DFT results

Formula & Space group & Case & Functional & Result \\
\hline
TiIrO$_{4}$ & Cmmm & uniaxial strain ε = +1% along [001] & MACE-MPA-0 (machine-learned potential) & lowest zone-centre optic mode frequency (negative when imaginary) -181.8 cm⁻¹ \\
MoTiC2 & P-3m1 & - & DFT-PBE & mean density of states in a window of roughly ±0.2 eV centred on E$_{F}$ 0.494 states/eV per atom; average Fermi velocity 3.107 10⁵ m/s \\